Computed values

[r2SCAN+U] Ag4FeF8 (space group #12): nearest neighbours (Fe–F) = 1.93 Å, nearest neighbours (Ag–F) = 2.23 Å
[r2SCAN+rVV10] C6H4CaN2O5 (space group #14): calculated least direct gap = 2.92 eV
[r2SCAN] Hf3Zn (space group #221): states at Fermi level with spin-orbit coupling = 0.59 per eV per atom, cohesive energy with spin-orbit coupling = 4.94 eV/atom
[r2SCAN+U] HgCo(CO3)2 (space group R-3): distance to the next valence band of its spin = 0.05 eV
[r2SCAN] Y6GaSi2 (space group #71): elastic constant (C11) = 110 GPa, elastic constant (C12) = 36.8 GPa, elastic constant (C13) = 41.1 GPa, elastic constant (C22) = 111 GPa, elastic constant (C23) = 43.7 GPa, elastic constant (C33) = 99.5 GPa
[r2SCAN] YMn2Si2C (space group #123): reflectance (450 nm) = 47 %, reflectance (550 nm) = 48 %, reflectance (633 nm) = 51 %, reflectance (650 nm) = 52 %
[r2SCAN+U] Bi2MnTiO6 (space group #6): mean spins with what they induce (Mn) = 5 μB
[r2SCAN+SOC] Sr2Bi2O5 (space group Pnma): valence spin splitting = 0.00 meV, valence spin splitting coefficient α = 0.00 eV Å, conduction spin splitting = 0.00 meV, conduction spin splitting coefficient α = 0.00 eV Å
[r2SCAN] Rb2ZrMo3O12 (space group #15): field gradient Vzz (Rb) = 1.31 ×10²¹ V/m², field gradient's asymmetry (Rb) = 0.78, quadrupole coupling size (Rb) = 4.23 MHz, highest NQR line (Rb) = 2.32 MHz, field gradient Vzz (Zr) = -4.23 ×10²¹ V/m², field gradient's asymmetry (Zr) = 0.67
[r2SCAN+U] vanadium dioxide(M1): mean spins with what they induce (V) = 1 μB
[r2SCAN] Ca2Fe2CP2 (space group #12): nearest neighbours (Fe–C) = 1.78 Å, nearest neighbours (Fe–P) = 2.24 Å, nearest neighbours (Ca–C) = 2.60 Å
[r2SCAN] LiCmSe2 (space group I41/amd): formation energy = -1.84 eV per atom